2H-AlP, -2.25% biaxial strain in the (0001) plane
functional: CHGNet 0.3.0 (machine-learned potential)
ΔE vs. the undeformed cell: 3.577 meV atom⁻¹
average in-plane normal stress (+ tensile, − compressive): -1.439 GPa

B2 NiMn (space group Pm-3m), -0.5% biaxial strain in the (001) plane
functional: MEAM (force field)
ΔE vs. the undeformed cell: -0.868 meV atom⁻¹
average in-plane normal stress (+ tensile, − compressive): 2.704 GPa

B₄BiAsSb₂ (space group Amm2), +1.6% biaxial strain in the (001) plane
functional: PET-OMat-S (machine-learned potential)
ΔE vs. the undeformed cell: 5.489 meV atom⁻¹
average in-plane normal stress (+ tensile, − compressive): 2.994 GPa

Bi-IV, -3% uniaxial strain along [010], other dimensions held
functional: HSE06 hybrid DFT
remark: doubtful
ΔE vs. the undeformed cell: 5.763 meV atom⁻¹

SrCaTe₄ (space group P4/nbm), +0.8% uniaxial strain along [110]
functional: r2SCAN meta-GGA
ΔE vs. the undeformed cell: 0.582 meV atom⁻¹
applied uniaxial stress (σ > 0 for tension): 0.733 GPa

GaAl₄As₅ (space group I4̄m2), -1% uniaxial strain along [110]
functional: GFN1-xTB (tight binding)
ΔE vs. the undeformed cell: 0.356 meV atom⁻¹
applied uniaxial stress (σ > 0 for tension): -0.495 GPa

AgPtAu6 (space group I4/mmm), +1.5% biaxial strain in the (110) plane
functional: EAM (force field)
ΔE vs. the undeformed cell: 4.007 meV atom⁻¹
average in-plane normal stress (+ tensile, − compressive): 2.575 GPa

Ag₃SO₄F (space group P4̄3m), -2.4% biaxial strain in the (001) plane
functional: SevenNet-0 (machine-learned potential)
ΔE vs. the undeformed cell: 0.511 meV atom⁻¹
average in-plane normal stress (+ tensile, − compressive): -0.347 GPa

Nb₂RuCo₃ (space group R3̄m), +3% biaxial strain in the (0001) plane, other dimensions held
functional: MACE-MPA-0 (machine-learned potential)
ΔE vs. the undeformed cell: 36.82 meV atom⁻¹
average in-plane normal stress (+ tensile, − compressive): 13.32 GPa

WTi3O8 (space group Immm), +2.4% biaxial strain in the (001) plane
functional: DFT (PBEsol)
remark: doubtful
ΔE vs. the undeformed cell: 20.11 meV atom⁻¹
average in-plane normal stress (+ tensile, − compressive): 12.49 GPa

B20 CoSi, +1.5% biaxial strain in the (110) plane
functional: GFN1-xTB (tight binding)
ΔE vs. the undeformed cell: 4.524 meV atom⁻¹
average in-plane normal stress (+ tensile, − compressive): 4.042 GPa

CaVCrB₆ (space group Imm2), -0.8% biaxial strain in the (001) plane
functional: PET-OMAD-S (machine-learned potential)
ΔE vs. the undeformed cell: 1.478 meV atom⁻¹
average in-plane normal stress (+ tensile, − compressive): -3.230 GPa

Ta₂Mo₉ (space group C2/m), +0.75% shear strain between [001] and [010]
functional: PET-OMat-S (machine-learned potential)
ΔE vs. the undeformed cell: 0.259 meV atom⁻¹
τ: 0.667 GPa

AgCu₈ (space group P3̄1m), +1% uniaxial strain along [1-100]
functional: PET-OMat-S (machine-learned potential)
ΔE vs. the undeformed cell: 0.380 meV atom⁻¹
applied uniaxial stress (σ > 0 for tension): 0.961 GPa

TiCu₄ (space group I4/m), +4.5% biaxial strain in the (001) plane, other dimensions held
functional: EAM (force field)
ΔE vs. the undeformed cell: 23.49 meV atom⁻¹
average in-plane normal stress (+ tensile, − compressive): 6.262 GPa

Mg₂HgZnS₄ (space group Cm), +1.5% biaxial strain in the (010) plane
functional: PBEsol+D3(BJ)
ΔE vs. the undeformed cell: 2.848 meV atom⁻¹
average in-plane normal stress (+ tensile, − compressive): 1.413 GPa